[ωB97M-V//ωB97X-D3(BJ)] gas-phase dissociation BMe2(OiPr)⁺ → BMe(OiPr) + CH3⁺ (remark: not checked against measurements): D(0 K) = 4.80 eV
[HSE] H interstitial near the amorphous HfO2/amorphous Al2O3 interface, 2.3 Å into the amorphous HfO2 from interface 2, bonded to 1 O at charge +1, bonded to 2 Hf at charge -1 (remark: one site in one model; a metastable level; the H stays a proton, with its electrons on the stack's own atoms; this method missed its lab check): +1/0 CTL referenced to the VBM of amorphous HfO2 = 5.07 eV, depth of the (+1/0) defect level below the conduction band edge of amorphous HfO2 = 0.49 eV, +1/0 CTL referenced to the VBM of amorphous Al2O3 = 4.81 eV, depth of the (+1/0) defect level below the conduction band edge of amorphous Al2O3 = 0.62 eV
[HSE06 on r2SCAN geometries] amorphous GaZnO_x (Ga/Zn = 5/1), H atom (neighbours Ga at 1.71 Å (which has 3 O), Ga at 1.78 Å (4 O); nearest O at 2.44 and 2.48 Å) at an O vacancy holding one H (charge 0; as H on metal; the missing O was bonded to 3 Ga; nearest metals Ga at 1.6 Å, Ga at 1.8 Å, Ga at 2.0 Å, Ga at 3.5 Å and Ga at 3.5 Å) (remark: not checked against measurements; a learned potential made the glass; the structure isn't a minimum in HSE06; this form is never the stable one in HSE06): ¹H a_iso = 258 MHz, ¹H hyperfine interaction along the principal axis of weakest coupling = 251 MHz, principal ¹H hyperfine coupling constant of intermediate magnitude = 256 MHz, ¹H hyperfine coupling tensor principal component (largest in magnitude) = 266 MHz
[HSE] •Si≡Si_3 centre near the interface of Si(001)/SiO2/HfO2, 0.6 Å into the Si from interface 1, the upper (001) face of Si against SiO2, Fermi level at the VBM of Si, against H2 molecules (remark: one site in one model; not checked against measurements): E_f from the H-passivated site, q = +1 = 1.20 eV, E_f from the H-passivated site, q = 0 = 1.19 eV, E_f from the H-passivated site, q = -1 = 2.00 eV
[HISS] oxygen vacancy near the GeO2/Ge(001) interface, 2.5 Å into the amorphous GeO2 from interface 2, at a site bonded to 2 Ge (remark: one site in one model; shallow levels aren't counted): stable defect charge state q from VBM to CBM of Ge = 0.00 e
[r2SCAN+rVV10//rev-vdW-DF2] cyclo[CCH(O)CH2CH2CHCHCH2CH2]* + * → cyclo[CCH(O)CH2CH2CCHCH2CH2]* + H* over Ir(111) (remark: not checked against measurements): energy of reaction with all species adsorbed separately = -0.56 eV
[TASK on r2SCAN+rVV10 geometries] Pt(110)/w-Al0.67Sc0.33N(0001)/Pt(110) capacitor in short circuit, 8 cation planes thick, ordered alloy with zigzag chains of the rarer cation, fcc Pt strained to fit the film, abrupt single-domain model (remark: the same calculation in r2SCAN+rVV10 missed its lab check; the electrode is strained by up to 6.5%; includes any change in the interface's bonding): change in the interfacial barrier EC − EF on ferroelectric switching (P away from minus toward the electrode) = 0.19 eV
[HSE] 4H-SiC, beryllium substituting for carbon (BeC), on the 2a site with 4 Si neighbours at a mean 1.89 Å (remark: a further charge may be stable): highest stable defect charge state = 4 e, lowest stable charge state = -2 e
[r2SCAN with semicore states] amorphous In-Ga oxide (In:Ga = 1:5), O atom (bonded to 3 Ga at 1.85 to 1.96 Å) (the lower in coupling of 2 such), defect-free, quenched sample 1 (remark: such values missed their lab check; a learned potential made the glass): electric quadrupole coupling constant C_Q of the O-17 nucleus = 4.81 MHz
[GGA-PBEsol] face-centered cubic Au, substitutional platinum dopant (PtAu) (remark: this method missed its lab check): ΔE^f (hydrostatic, ΔV/V0 = -1.5%) = -37 meV, ΔE^f (hydrostatic, ΔV/V0 = +1.5%) = 37 meV, formation energy relative to the unstrained crystal at -2% biaxial strain in the (111) plane = -26 meV, formation energy relative to the unstrained crystal at +2% biaxial strain in the (111) plane = 41 meV, formation energy change ΔE_form (uniaxial stress ∥ [100], -1% strain) = 1 meV, formation energy change ΔE_form (uniaxial stress ∥ [100], +1% strain) = 3 meV
[r2SCAN ΔSCF] amorphous In-Ga-Zn oxide (In:Ga:Zn = 2:1:1), Zn atom (with a share of the trapped electrons; neighbours O at 1.92 and 1.95 Å; nearest metal Ga at 2.45 Å; 1.55 Å from the defect) at an O vacancy (charge 0; the missing O was bonded to 1 In, 1 Ga and 1 Zn; nearest metals Zn at 1.5 Å, Ga at 1.7 Å, In at 2.1 Å, Ga at 2.9 Å and Zn at 3.5 Å) (remark: not checked against measurements; a learned potential made the glass): ΔEB(Zn 2p) with respect to the pristine-film Zn average = 0.50 eV
[ωB97X-D3(BJ)] gaseous ReS2⁻, triplet, anion of: rhenium disulfide: Hirshfeld charge of the rhenium atom = -0.11 e, Hirshfeld partial charge on each sulfur atom = -0.44 e, spin population (Hirshfeld) of the rhenium atom = 2.05, Hirshfeld spin population per S atom = -0.03
[HSE] SiO2 on Si0.75Ge0.25(001) strained to Si, Si dangling bond (backed by two Si and one Ge, a centre of the Pb family) near the interface, 0.9 Å into the Si0.75Ge0.25 from interface 1, total charge -1, reaction: Si-H + H in a bond of the channel → bare Si + H2 (remark: one path at one site in one model; the bonds that change differ from those named; this method missed its lab check): energy of the initial state relative to the neutral dangling bond alone, H2 in the gas and an electron at the conduction edge of Si0.75Ge0.25 = -0.24 eV, energy of the transition state relative to the neutral dangling bond alone, H2 in the gas and an electron at the conduction edge of Si0.75Ge0.25 = 0.69 eV
[LC-ωPBE-D3(BJ)/SMD//B3LYP-D4] cleavage of the Si–Si bond in the Si cluster model Si(SiH3)(OH)2-SiH3 by H3PO4 in water, 3 further explicit waters, etchant at 1 mol/L, an alternative to the lowest path found, associative path (remark: this method missed its lab check): Gibbs free energy of activation ΔG‡ at 25 °C for the greatest climb from the reactants or any previously reached minimum = 110.3 kJ/mol
[r2SCAN-D4/SMD//B3LYP-D4] reaction of HF with Si(OH)F2–OSi(OH)3 (model compound for SiO2) that cleaves the Si–O linkage in aqueous solution, 3 further explicit waters, etchant at 1 mol/L, an alternative to the lowest path found, associative path (remark: this method missed its lab check): Gibbs free energy of activation ΔG‡ at 25 °C for the greatest climb from the reactants or any previously reached minimum = 30.2 kJ/mol
[B2GP-PLYP-D3(BJ)//ωB97X-D3(BJ)] ionizing collision of an electron with a free InHF2 molecule producing InHF + F⁺ + 2e (remark: not checked against measurements): thermochemical threshold at 0 K = 22.08 eV
[DFT-LDA] polar orthorhombic (Pca21) ZrO2 with La on 3.12% of the cation sites, Ga on 3.12% of the cation sites and compensating vacancies on 1.56% of the O sites, stress-free, one quasi-random Zr30LaGaO63 cell, lowest unconstrained path found for polarization reversal in 32 formula units (remark: not checked against measurements): ΔEsw (switching barrier) = 22.7 meV per formula unit
[r²SCAN] TiN(001)/amorphous Al2O3/TiN(001), Al atom (bonded to 5 O at 1.91 to 1.97 Å; 4.3 Å into the amorphous Al2O3 from the electrode's outer plane) in a stack (remark: one small model of the interface; the stack has a lower, rebuilt form): ground-state Bader charge of Al = 2.58 e
[r2SCAN + T-matrix] C (Fd-3m), Rh on C's site, charge +1 (remark: not checked against measurements): resonance frequency for phonon scattering = 6.2 THz
[rev-vdW-DF2//r2SCAN+rVV10] solid NiCl2 (R-3m), etch reaction NiCl2(s) + HCOOH(g) → NiCl(HCOO)(g) + HCl(g) (remark: only r2SCAN+rVV10 has a lab check's verdict): energy change of the overall reaction per etched atom = 2.46 eV
[RPBE on rescaled r2SCAN geometries] NiSi (Pnma), N trapped at a vacancy of Si, N next to 2 Si and 2 Ni, one Ni atom moved from its own site to a site of Si, including the vacancy's formation, N taken from NH3 with release of H2, removed Si referred to the pure element (remark: not checked against measurements): heat of solution without zero-point correction = 3.94 eV, solution energy including r2SCAN zero-point energy = 3.55 eV
[ωB97M-V//ωB97X-D3(BJ)] gas-phase silylation SiH2Cl2 + SiH2Cl2 → SiHCl2SiHCl2 + H2 (remark: not checked against measurements): 298 K reaction enthalpy = 21.7 kJ/mol, Gibbs free energy of reaction at 100 °C and 1 bar = 37.9 kJ/mol, Gibbs free energy of reaction at 200 °C and 1 bar = 42.6 kJ/mol, Gibbs free energy of reaction at 300 °C and 1 bar = 47.0 kJ/mol, Gibbs free energy of reaction at 400 °C and 1 bar = 51.3 kJ/mol
[rev-vdW-DF2 on r2SCAN+rVV10 geometries] glassy SiO_x at x = 1.75 (Si40O70 structural model), reaction Si-O + NH3 → Si-NH2 + H-O of one molecule with one Si-O bond, mean over 3 typical bonds (remark: barely checked against measurements; the glass is a bond-switching model; probably about 0.2 eV too low, to judge by coupled cluster on molecules; at some sites the attacked bond doesn't fully break): ETS (vs. free gas + empty glass) = 1.84 eV
[optB88-vdW//r2SCAN+rVV10] amorphous MoO3 with 4.1 OH per nm² (a model of molybdenum's native oxide), HfCl4 adsorbed on a full inhibitor layer of acetic acid (bound by AcOH + OH* → C2H3O2* + H2O; 4.1 per nm²), less one molecule per cell,, 1.46 nm² cell (remark: not checked against measurements; a better pose may have been missed; a structure isn't fully relaxed; one patch of a glass that a learned potential made; the reference layer relaxed to a lower form): E_ads of the molecule (negative = bound) = -1.07 eV